Computed values

P(As) in aluminum arsenide (uncharged defects at 1E20/cm3, 300 K, relaxation-time approx.) was studied in r2SCAN + T-matrix and Boltzmann transport (remark: this method missed its lab check), where its ν at 50% cumulative κ_L equals 2.1 THz and its phonon mean free path Λ corresponding to a normalized cumulative thermal conductivity of 50% equals 350 nm.
A Zn atom (bonded to 4 O; 2.92 Å from the defect) at an O vacancy holding two H (charge +2; as one H on metal and a hydroxyl; the missing O was bonded to 4 Zn; nearest metals Zn at 2.1 Å, Zn at 2.2 Å, Zn at 2.3 Å, Zn at 2.8 Å and Zn at 3.7 Å) in amorphous gallium zinc oxide with an atomic Ga:Zn ratio of 1:5 was studied in DFT (r2SCAN) (remark: not checked against measurements; a learned potential made the glass; without the cell's charged background, about 0.2 eV higher per unit of positive charge; with the core hole its sign may differ), where its initial-state zinc 1s core-electron binding energy minus its mean value in the film without defects equals -0.13 eV and its initial-state ΔBE(Zn 1s) vs. the same atom without the defect equals 0.33 eV.
Within DFT (PBEsol), a free-standing 2.2 nm thick (111) film of cubic cobalt (Fm-3m) (11-layer slab at 300 K, current in the [10-1] direction) (remark: not checked against measurements) is found to have a conductance per unit width in the ballistic limit of 37.1 G₀/nm, a ballistic conductance per unit area of 1.31 ×10¹⁵ S/m², a ratio of ballistic conductance per cross-sectional area to that of the bulk of 0.787, a conductivity relative to bulk at the same constant relaxation time of 0.778 and a majority-spin fraction of the ballistic conductance of 40 %.
Within RPBE + dilute-defect thermodynamics, V(Al) in trigonal Cu-Al compound Cu2Al3 (P-3m1) (mult. 2, site sym. 3m.) (remark: the same calculation in r2SCAN missed its lab check on diffusion in compounds) is found to have an effective formation energy at 300 °C in the stoichiometric crystal of 0.58 eV, an apparent defect formation energy at 300 °C, 0.2 at.% excess Al of 0.59 eV and an apparent defect formation energy at 300 °C, 0.2 at.% excess Cu of 0.58 eV.
Within rev-vdW-DF2, SiOC(CF3)(CHC(CF3)(O)) on Rh(111) is found to have a q_ads (Bader) of 0.08 e, an adsorption-induced work function shift Δφ for a surface area of 1.57 nm² per adsorbate of 0.19 eV and a highest adsorbate normal-mode frequency (harmonic approximation) of 3048 cm-1.
The reaction Si-CH3 + H2 → Si-H + CH4 of one molecule with one Si-CH3 bond in Si22C22O33H66 model of organosilicate glass (SiCOH) with a methyl-to-silicon ratio of 1 (for one representative 1.85 Å Si–C bond, attacked Si coordinated by 3 O and 1 C, leaving C by 3 H and 1 Si, at 110°, 111° and 112° to the breaking bond) was studied in r2SCAN+rVV10 (remark: this method missed its lab check on reaction energies; the glass is a bond-switching model), where its energy change on reaction (starting from the free gas and the empty glass, by-product lost to the gas phase, negative if energetically favoured) equals -0.05 eV.
Within LAK on r2SCAN geometries, an In atom (neighbours O at 2.07, 2.12, 2.12 and 2.28 Å; H at 1.98 and 2.10 Å; nearest metal Zn at 3.14 Å; 1.98 Å from the defect) at an O vacancy holding two H (charge 0; as two H on metals; the missing O was bonded to 3 In; nearest metals In at 2.0 Å, In at 2.1 Å, In at 2.3 Å, In at 2.8 Å and In at 3.3 Å) in amorphous indium zinc oxide with an atomic In:Zn ratio of 5:1 (remark: such values missed their lab check, which had only other elements; a learned potential made the glass) is found to have a quadrupole coupling constant C_Q of ¹¹⁵In of 213 MHz and a η_Q of 0.38.
Within detailed balance with unit sticking on r2SCAN+rVV10//rev-vdW-DF2, HCOOH on the (111) surface of copper (remark: the same calculation in rev-vdW-DF2 missed its lab check on binding energies) is found to have a log₁₀ of the desorption rate coefficient in s⁻¹ at 200 °C of 9.8, a log₁₀ of the desorption rate coefficient in s⁻¹ at 300 °C of 10.8 and a log₁₀ of the desorption rate coefficient in s⁻¹ at 400 °C of 11.5.
A C atom (bonded to H, 2 C and Zr; one of 5 alike) of intact adsorbed ZrCp(NMe2)3 on 0.25 ML O(fcc)/Ir(111)-(2×2) (0.98 nm⁻² coverage) was studied in PBEsol ΔSCF on r2SCAN+rVV10 geometries (remark: its lab check passed, but had no case like this), where its E_B(C 1s) (E_F = 0, calibrated to one experimental line) equals 284.50 eV.
thermal ALD of TaSi2 on Si-terminated TaSi2(10-12) from TaCl5, then SiH3N(CH3)2 (doses: 10 Pa for 2 s then 100 Pa for 10 s, with 5 s purges) was studied in a mean-field microkinetic model on optB88-vdW//rev-vdW-DF2 (worse than guessing on published processes) (remark: this model missed its lab check; some by-products' volatility is assumed; saturation is unsure, as dense layers rebuild the surface; no growth of TaSi2, with solid Si3N4 favoured; that may be false, as this functional puts deposition too far uphill; not yet steady), where its net Si GPC at 100 °C equals 0.00 atoms/nm² and its net Ta GPC at 100 °C equals 0.00 atoms/nm².
Within scalar-relativistic CCSD(T), an isolated Na⁰–Sr⁰ atom pair (lowest unrestricted SCF solution located) (remark: unlike r2SCAN's) is found to have a net number of unpaired electrons at 0.8 Å of 1.
Within r2SCAN-D4//ωB97X-D3(BJ), the BO⁺ + F + 2e⁻ channel in electron ionization of gaseous BOF (remark: not checked against measurements) is found to have a 0 K thermochemical threshold energy of 20.04 eV.
Within ωB97X-D3(BJ), gaseous SOF2 (name: thionyl fluoride) is found to have a Hirshfeld charge on S of 0.49 e, a Hirshfeld charge on O of -0.27 e and a Hirshfeld (stockholder) charge of each F atom of -0.11 e.
Within r2SCAN ΔSCF, a Zn atom (neighbours O at 1.86, 1.87 and 1.92 Å; nearest metal Zn at 2.96 Å; 2.77 Å from the defect) at interstitial H (charge +1; as a hydroxyl; nearest metals Zn at 2.4 Å, Ga at 2.5 Å, Zn at 2.6 Å, Zn at 2.8 Å and Zn at 2.9 Å) in a-In–Ga–Zn–O with cation ratio In:Ga:Zn = 1:3:6 (remark: not checked against measurements; a learned potential made the glass; without the cell's charged background, about 0.2 eV higher per unit of positive charge) is found to have a ΔBE(Zn 2p) relative to the Zn mean in the defect-free film of 0.49 eV.
V_O with added F near the a-SiO2/a-InGaZnO4 interface (model 2) (within non-crystalline SiO2, 5.7 Å from interface no. 2) was studied in DFT (r2SCAN) (remark: one site in one model; shallow levels aren't counted), where its q for E_VBM ≤ E_F ≤ E_CBM in a-InGaZnO4 equals 1 e.
Within r2SCAN+rVV10//rev-vdW-DF2, the surface reaction NH3(ads) + Br(ads) → NH2(ads) + HBr(ads) on γ-TiAl(110), Al-terminated (remark: the same calculation in rev-vdW-DF2 missed its lab check; a lower minimum lies just before the saddle; the slab's lower magnetic state isn't used) is found to have an E_act vs. separately adsorbed reactants of 1.62 eV.
the gas-phase electron-impact dissociative ionization SiCl3(OH) + e⁻ → OH⁺ + SiCl3 + 2e⁻ was studied in PBE0-D3(BJ)//ωB97X-D3(BJ) (remark: not checked against measurements), where its 0 K thermochemical threshold energy equals 18.23 eV.
Within rev-vdW-DF2//r2SCAN+rVV10, the reaction 1/2 F2(g) → F(surface) on initially bare InP(110), after adsorbing 1.4 F per nm² (1.47 nm² cell) (remark: r2SCAN+rVV10 missed its lab check on metals) is found to have a mean ΔE_rxn from zero up to this coverage of -2.99 eV.
the gas-phase reaction GaCl2(NHEt) → GaCl2(NH2) + C2H4 was studied in transition-state theory on ωB97M-V//PBE0-D3(BJ) (remark: not checked against measurements), where its log10 of the high-pressure-limit rate constant in s⁻¹ at 200 °C equals -22.1, its log10 of the high-pressure-limit rate constant in s⁻¹ at 300 °C equals -15.9 and its log10 of the high-pressure-limit rate constant in s⁻¹ at 400 °C equals -11.5.
the Σ51 (117)[1-10] symmetric tilt grain boundary in rock-salt TiC was studied in DFT (r2SCAN) (remark: not checked against measurements), where its γ_GB equals 2.018 J/m^2 and its interface excess volume per area equals 0.49 Å.
an isolated P⁰–Tc⁰ atom pair (lowest potential curve found, separated-atom asymptote set to zero) was studied in scalar-relativistic CCSD(T) (remark: not checked against measurements), where its pair interaction energy at an interatomic distance of 1.1 Å equals 64.35 eV, its pair interaction energy at an interatomic distance of 1.2 Å equals 39.78 eV, its pair interaction energy at an interatomic distance of 1.3 Å equals 24.47 eV, its pair interaction energy at an interatomic distance of 1.4 Å equals 14.05 eV, its pair interaction energy at an interatomic distance of 1.5 Å equals 7.295 eV and its pair interaction energy at an interatomic distance of 1.6 Å equals 2.937 eV.
HF-mediated Si–N bond cleavage in the Si(NHSiH3)(NH2)2-NHSiH3 cluster model of SiN_x in water (with 3 extra explicit water molecules and 1 M etchant, via an associative route) was studied in ωB97M-V/C-PCM//B3LYP-D4 (remark: this method missed its lab check), where its Gibbs free energy of association of the separated reactants into the reactant complex at 25 °C equals 13.0 kJ mol⁻¹, its activation free energy from the separated reactants to the first transition state (Si–F bond formation) at 25 °C equals 20.7 kJ mol⁻¹, its Gibbs free energy at 25 °C of adduct intermediate Int1 referenced to the infinitely separated reactants equals -42.2 kJ mol⁻¹, its G(INT2, adduct) − G(separated reactants) at 25 °C equals 27.7 kJ mol⁻¹, its Gibbs energy ΔG at 25 °C of the third intermediate (an adduct) referenced to infinitely separated reactants equals 0.9 kJ mol⁻¹ and its relative free energy of the product complex (PC) at 25 °C, with the sum of the isolated reactants set to zero equals -68.9 kJ mol⁻¹.
the gas-phase dissociative ionization e⁻ + GeMe(OH)3 → GeMe(OH)2 + OH⁺ + 2 e⁻ was studied in PBE0-D3(BJ)//ωB97X-D3(BJ) (remark: not checked against measurements), where its 0 K thermochemical threshold energy equals 17.35 eV.
Within TASK, interstitial H atom in the vicinity of the a-Hf0.5Zr0.5O2/a-SiO2 interface (1.3 Å from interface 1 in a-SiO2, bonded to 1 O for q = +1 and to 1 Si for q = -1) (remark: one site in one model; its depth differs with its charge; the same calculation in HSE06 missed its lab check) is found to have a (+1/-1) charge transition level above the a-Hf0.5Zr0.5O2 VBM of 3.24 eV.
Within r2SCAN ΔSCF on r2SCAN+rVV10 geometries, an O atom (in C2F3O; bonded to C, and to Si of the surface) of reacted CF3COOH (split into OH (on Co and Si) and C2F3O (on Co and Si)) on CoSi2(111) (bare, Si-Co-Si termination) (0.91 nm⁻² coverage) (remark: its lab check passed, but had no case like this; other products may be lower) is found to have an E_B(O 1s) (E_F = 0, calibrated to one experimental line) of 531.78 eV.
Within RPBE, the Σ57 [1-10](445) symmetric tilt GB in body-centered cubic molybdenum (remark: not checked against measurements) is found to have a work of separation (W_sep) of 3.80 J/m^2.
Within r2SCAN-D4//ωB97X-D3(BJ), the gas-phase dissociation ZnHPh → ZnPh + H (remark: not checked against measurements) is found to have a ΔE_diss(0 K) of 3.29 eV.
Within r2SCAN+rVV10, a vacuum-separated HfO2 (110) slab containing 6 cation planes and constructed from the tetragonal structure (space group P42/nmc) (orientation given for a 3.6 × 3.6 × 5.2 Å bulk cell, each surface carrying 2 adsorbed NH3 per 26 Å²) (remark: not checked against measurements; the film left that phase as it relaxed, and what it became depends on the search; the phase may yet survive in DFT; the bare film was held to its symmetry) is found to have an E_ads per NH3 on the clean slab (negative if exothermic) of -1.549 eV.
Within HSE06//r2SCAN+rVV10, monolayer MoS2, after adsorbing 1.4 F per nm² (1.40 nm² cell) is found to have a modification-induced vacuum level shift, measured against the potential deep inside the slab of 0.24 eV.
Within LAK on r2SCAN geometries, an O atom (bonded to 3 In at 2.12 to 2.13 Å) in In2O3 with an amorphous structure (sample 4, generated by quenching, no defect introduced) (remark: such values missed their lab check; a learned potential made the glass) is found to have a C_Q (e²qQ/h) of ¹⁷O of 2.43 MHz.
Within r2SCAN-D4//PBE0-D3(BJ), the gas-phase reaction As(NMe2)3 → As(NMe2)2 + NMe2 (remark: not checked against measurements) is found to have a ΔH_diss(298 K) of the bond of 212.7 kJ mol⁻¹.
Within r2SCAN+rVV10, CF2 on a distorted clean cubic TaN(100) surface (adsorbed without dissociation, 0.65/nm²) (remark: the thin slab distorts; the surface is metastable, as it has a lower form; at best metastable, as a reacted form is lower in r2SCAN+rVV10) is found to have a d_min(C_ads-Ta_surf) of 2.25 Å and a largest change in d(C–F) from the free to the adsorbed molecule of 0.089 Å.